Formula & Symmetry & System & Method & Remark & Result \\
\hline
monoclinic ordered Sn$_{0.5}$Ge$_{0.5}$O$_{2}$ & #13 & - & r2SCAN+rVV10 & - & mean atomic volume 10.4 Å^3/atom \\
MgZnSn2Sb4 & I-4 & - & r2SCAN+rVV10 & - & lattice thermal conductivity along the most conductive direction at room temperature (BTE, r2SCAN) 8.20 W/(m·K) \\
Tl2MgSiTe4 & I-42m & - & phonons at Γ and the response to a field (r2SCAN) & - & total (electronic + ionic) dielectric constant passed to AMSET 26.9; ħω_po 8 meV \\
tetragonal Ga$_{4}$S & #87 & - & r2SCAN+rVV10 & - & net spin moment 0.00 Bohr magnetons per atom \\
tetragonal Zr$_{6}$Sn$_{2}$O & #128 & wavelength: 555, thickness: 200 & PBEsol, for the best-conducting or the mean polarisation & above a zero of ε1 at 0.44 eV that is too damped to count & E$_{pl}$ of the lowest plasmon mode (best-conducting or average polarization) 15.78 eV \\
In5P3S3 & Cm & temperature: 900, bands: hse06, carriers: electrons, doping: 19 & perturbation theory (r2SCAN) & - & ε$_{inf}$ specified in the AMSET settings 7.3 \\
orthorhombic Nb$_{4}$SiC$_{2}$ & #63 & - & r2SCAN, from the optical spectrum & - & Drude plasma frequency 3.02 eV \\
monoclinic Fe$_{5}$B$_{2}$ & #15 & - & DFT (r2SCAN) & - & highest magnetic moment on any atom 2.55 μ_B; saturation magnetic polarisation J$_{s}$ 1.98 T; abs((N_↑ − N_↓)/(N_↑ + N_↓)) at E$_{F}$ 30 %; energy change from FM to the most stable non-FM ordering 157 meV per magnetic atom \\
rhombohedral AlCrO$_{3}$ & #148 & - & DFT (r2SCAN) & - & shear modulus G 140 GPa; modulus of elasticity in tension 353 GPa \\
triclinic Cs$_{3}$Mn$_{3}$V$_{4}$O$_{16}$ & #2 & - & Boltzmann equation in r2SCAN+U & without scattering by spins & ratio of κ$_{ph}$ along the most conductive direction to that along the least conductive (300 K, Boltzmann equation, r²SCAN+U) 3.38; lattice thermal conductivity along the least conductive direction at room temperature (BTE, r2SCAN+U) 0.38 W/(m·K); r2SCAN+U direction-averaged lattice thermal conductivity κ$_{L}$ at room temperature 0.90 W/(m·K) \\
tetragonal Y$_{2}$MnO$_{4}$(AsO$_{4}$) & #119 & (100) facet & DFT (r2SCAN) & - & ionization potential (IP) 6.49 eV \\
cubic SrNbO$_{3}$ (310) & - & - & DFT (r2SCAN) & - & E$_{surf}$ 1.33 J/m^2 \\
rhombohedral MgNi$_{4}$O$_{8}$ & #166 & - & r2SCAN+U & - & mean atomic volume 10.4 Å^3/atom \\
orthorhombic CuCdGaS$_{3}$ & #20 & window: 150 450 & hybrid DFT (HSE06) & - & Raman scattering efficiency of the strongest peak in the 150–450 cm⁻¹ range (HSE06) 625.7 10⁻⁹ per cm and steradian; HSE06 differential Raman cross section per unit volume summed over all non-LO lines between 150 and 450 cm⁻¹ 2416.8 10⁻⁹ per cm and steradian; Raman area ratio A$_{peak}$/A$_{total}$ (strongest peak within 150–450 cm⁻¹ over full spectrum, HSE06) 24 %; frequency of the highest optical mode at Γ calculated with the HSE06 hybrid functional, neglecting LO–TO splitting 355 cm-1 \\
B20-type manganese monogermanide & - & - & DFT (r2SCAN) & - & mass density 7.40 g cm⁻³; energy above the lowest-energy combination of other phases 88 meV/atom; energy of cohesion 3.62 eV/atom; total DOS at the Fermi energy 0.41 per eV per atom \\
cubic Ca$_{6}$HfO$_{8}$ & #225 & temperature: 300 & Boltzmann equation in the hybrid HSE06 & - & HSE06-BTE ⟨κ$_{l}$⟩ at room temperature 6.86 W/(m·K); smallest principal value of the HSE06 BTE lattice thermal conductivity tensor at room temperature 6.86 W/(m·K); anisotropy factor κ$_{lat}$(max)/κ$_{lat}$(min) at room temperature from the BTE with the HSE06 hybrid functional 1.00; mean ratio of phonon linewidth to phonon frequency at room temperature from the Boltzmann equation with HSE06 force constants 1.88 %; coherence fraction κ$_{C}$/κ$_{L}$ at room temperature (HSE06, BTE) 5.41 % \\